| compound | case | functional | remark | smallest distance between an titanium atom and any molybdenum atom [Å] | Bader charge of the Ti solute [e] | segregation-induced normal expansion of the grain boundary, relative to the undecorated boundary [Å] |
|---|---|---|---|---|---|---|
| Ti solute at the bcc Mo Σ13 (431)[-111] STGB | dopant on Mo site, 0.99 dopant atoms/nm² | r2SCAN meta-GGA | the solute's site lies off the boundary plane | 2.72 | 1.24 | 0.00 |